Calculated properties

* CH3N4NaO2 (space group P21/c, #14): r²SCAN+rVV10 number of 2p electrons per carbon atom in filled states 1.9, carbon 2p band centre (filled states only, valence band top at zero) -6.57 eV, number of 2p electrons per oxygen atom in filled states 4.9, oxygen 2p band centre (filled states only, valence band top at zero) -3.66 eV, number of 2p electrons per nitrogen atom in filled states 3.4, nitrogen 2p band centre (filled states only, valence band top at zero) -4.92 eV
* Bi3InS6 (space group P21/m, #11): r²SCAN+rVV10 number of 6s electrons per bismuth atom in filled states 1.9, bismuth 6s band centre (filled states only, valence band top at zero) -10.51 eV, number of 6p electrons per bismuth atom in filled states 2.2, number of 5s electrons per indium atom in filled states 0.9, indium 5s band centre (filled states only, valence band top at zero) -6.85 eV, number of 5p electrons per indium atom in filled states 1.6
* F6FeTl2Zn (space group Immm, #71): r²SCAN+U number of 6s electrons per thallium atom in filled states 1.9, thallium 6s band centre (filled states only, valence band top at zero) -3.50 eV, number of 6p electrons per thallium atom in filled states 0.5, thallium 6p band centre (filled states only, valence band top at zero) -5.06 eV, number of 3d electrons per zinc atom in filled states 10, zinc 3d band centre (filled states only, valence band top at zero) -5.44 eV
* BaSiTeO6 (space group P312): DFT (r2SCAN) number of 5p electrons per tellurium atom in filled states 1.3, tellurium 5p band centre (filled states only, valence band top at zero) -4.84 eV, number of 2p electrons per oxygen atom in filled states 5.1, oxygen 2p band centre (filled states only, valence band top at zero) -2.03 eV
* C6H18AsO6P3S6 (space group P-1, #2): r²SCAN+rVV10 number of 3p electrons per sulfur atom in filled states 4.5, sulfur 3p band centre (filled states only, valence band top at zero) -1.79 eV
* C10H6B2N4F4 (space group C2/m, #12): r²SCAN+rVV10 number of 2p electrons per nitrogen atom in filled states 3.3, nitrogen 2p band centre (filled states only, valence band top at zero) -6.06 eV, number of 2p electrons per fluorine atom in filled states 5.5, fluorine 2p band centre (filled states only, valence band top at zero) -4.64 eV
* Sc3MnAl3Sn2 (space group P-62m): DFT (r2SCAN) number of 3d electrons per scandium atom in filled states 1.9, Sc 3d-band center vs. E_F (occupied states) -1.85 eV, number of 3d electrons per manganese atom in filled states 5.8, Mn 3d-band center vs. E_F (occupied states) -2.52 eV, number of 3p electrons per aluminum atom in filled states 2.4, Al 3p-band center vs. E_F (occupied states) -3.40 eV
* Ba5O21Si8 (space group C2/c, #15): DFT (r2SCAN) number of 5p electrons per barium atom in filled states 5.9, barium 5p band centre (filled states only, valence band top at zero) -10.09 eV, number of 3p electrons per silicon atom in filled states 0.9, silicon 3p band centre (filled states only, valence band top at zero) -4.47 eV, number of 2p electrons per oxygen atom in filled states 5.2, oxygen 2p band centre (filled states only, valence band top at zero) -2.51 eV
* Ti3Co5B2 (space group P4/mbm): DFT (r2SCAN) number of 3d electrons per titanium atom in filled states 2.9, Ti 3d-band center vs. E_F (occupied states) -2.50 eV, number of 3d electrons per cobalt atom in filled states 7.8, Co 3d-band center vs. E_F (occupied states) -2.62 eV, number of 2p electrons per boron atom in filled states 2.8, B 2p-band center vs. E_F (occupied states) -4.55 eV
* Bi2CaK2Zn (space group Ibam, #72): r²SCAN+rVV10 number of 6p electrons per bismuth atom in filled states 4.7, bismuth 6p band centre (filled states only, valence band top at zero) -1.13 eV
* C4Ho4Ni13 (space group Cmmm, #65): DFT (r2SCAN) number of 5d electrons per holmium atom in filled states 2.2, Ho 5d-band center vs. E_F (occupied states) -2.94 eV, number of 3d electrons per nickel atom in filled states 8.8, Ni 3d-band center vs. E_F (occupied states) -2.18 eV, number of 2p electrons per carbon atom in filled states 3.5, C 2p-band center vs. E_F (occupied states) -5.65 eV
* Sc5GeSe5 (space group C2/m): DFT (r2SCAN) number of 3d electrons per scandium atom in filled states 1.8, Sc 3d-band center vs. E_F (occupied states) -3.33 eV, number of 4s electrons per germanium atom in filled states 1.4, Ge 4s-band center vs. E_F (occupied states) -8.85 eV, number of 4p electrons per germanium atom in filled states 3.4, Ge 4p-band center vs. E_F (occupied states) -2.21 eV
* Pd8Sb2Sn (space group C2/m, #12): DFT (r2SCAN) number of 4d electrons per palladium atom in filled states 9.4, Pd 4d-band center vs. E_F (occupied states) -2.94 eV, number of 5s electrons per tin atom in filled states 1.3, Sn 5s-band center vs. E_F (occupied states) -8.21 eV, number of 5p electrons per tin atom in filled states 2.6, Sn 5p-band center vs. E_F (occupied states) -3.89 eV
* C14H19NO5S (space group P21): r²SCAN+rVV10 number of 2p electrons per nitrogen atom in filled states 4.0, nitrogen 2p band centre (filled states only, valence band top at zero) -4.85 eV, number of 3p electrons per sulfur atom in filled states 1.3, sulfur 3p band centre (filled states only, valence band top at zero) -7.04 eV
* InNTb3 (space group Pm-3m, #221): DFT (r2SCAN) number of 2p electrons per nitrogen atom in filled states 4.1, N 2p-band center vs. E_F (occupied states) -3.83 eV
* Ba5Ca (space group C2/m): DFT (r2SCAN) number of 5p electrons per barium atom in filled states 6.0, Ba 5p-band center vs. E_F (occupied states) -14.77 eV